Simulation summary

gas-phase reaction Rh(MeCp)(cod) + NH3 → Rh(NH2)(cod) + MeCpH, cod: 1,5-cyclooctadiene
functional: PBE0-D3(BJ)
remark: not checked against measurements
enthalpy of reaction at 298 K: 206.8 kJ mol⁻¹
entropy of reaction at 298 K and 1 bar: 49 J/(mol K)

amorphous InGaZnO4, O atom (neighbours Ga at 1.85 Å (which has 4 O), Ga at 1.85 Å (3 O), In at 2.14 Å (5 O); 2.66 Å from the defect) at an O vacancy (charge +1; the missing O was bonded to 1 In, 1 Ga and 1 Zn; nearest metals Zn at 1.9 Å, Ga at 2.0 Å, In at 2.6 Å, Ga at 2.6 Å and In at 2.9 Å)
functional: HSE06 on r2SCAN geometries
remark: a learned potential made the glass; it may ionize in a larger cell; this form is never the stable one in HSE06
spin-up minus spin-down s-electron count in the atomic PAW sphere: 0.006 electrons
p contribution to the atom's net spin in its projector augmented-wave (PAW) sphere: 0.047 electrons

production of OH⁻ plus IrO2(OH) by dissociative attachment of a free electron to vapor-phase IrO2(OH)2
functional: ωB97M-V//ωB97X-D3(BJ)
remark: not checked against measurements
thermodynamic threshold (T = 0 K): -0.10 eV

amorphous TiO2 with 4.1 OH/nm², MoO2Cl2 adsorbed on a full inhibitor layer of butylphosphonic acid (bound by BuPO3H2 + OH* → PC4H10O3* + H2O; 3.4 per nm²), less one molecule per cell,, 1.46 nm² supercell
functional: optB88-vdW//r2SCAN+rVV10
remark: not checked against measurements; one patch of a glass that a learned potential made; the reference layer relaxed to a lower form
adsorption energy for molecular (undissociated) adsorption, negative if favourable: -0.90 eV

amorphous indium gallium zinc oxide with an atomic ratio of In:Ga:Zn = 2:2:1, O atom (bonded to 1 In, 2 Ga and 1 Zn; 4.00 Å from the defect) at interstitial H (charge -1; as H on metal; nearest metals Ga at 1.8 Å, Zn at 1.9 Å, In at 2.0 Å, Ga at 3.3 Å and Zn at 3.7 Å)
functional: HSE06 on r2SCAN geometries
remark: such values missed their lab check; a learned potential made the glass; usually not the lowest form at this charge
NQCC C_Q for ¹⁷O: 4.56 MHz

CO2* → CO* + O* on W(110)
functional: optB88-vdW//rev-vdW-DF2
remark: the same calculation in rev-vdW-DF2 missed its lab check
activation energy from the adsorbed reactant: 0.15 eV
transition-state energy relative to the gas-phase reactant: -1.43 eV

gas-phase reaction SiH3(NEt2) + HF → SiH3F + HNEt2
functional: PBE0-D3(BJ)
magnitude of the imaginary vibrational frequency at the first-order saddle point: 455 1/cm
r‡(F···H), breaking: 1.269 Å
r‡(Si···N), breaking: 1.841 Å
TS N-H bond distance (bond being made): 1.160 Å
TS Si-F bond distance (bond being made): 2.268 Å

niobium cluster (n = 2) on a bare TiN(100) substrate, lowest-energy 2D structure, lying flat
functional: r2SCAN+rVV10
shortest Nb-Nb internuclear distance in the cluster: 2.25 Å
distance to the nearest surface N atom: 2.05 Å
Q_Bader of the cluster: 0.28 e
net spin magnetization of the cluster by Hirshfeld partitioning: 0.2 μ_B
adhesion energy relative to the free cluster frozen in its supported geometry (positive = bound): 5.74 eV